DFT results

amorphous In-Zn-O with In:Zn = 2:1, O atom (bonded to 3 In and 1 Zn; 3.09 Å from the defect) at interstitial H (charge -1; as H on metal; nearest metals In at 1.9 Å, In at 2.0 Å, Zn at 2.9 Å, In at 3.1 Å and In at 3.1 Å) | LAK on r2SCAN geometries (remark: such values missed their lab check; a learned potential made the glass; usually not the lowest form at this charge) | ¹⁷O quadrupole coupling C_Q (eQV_zz/h): -1.92 MHz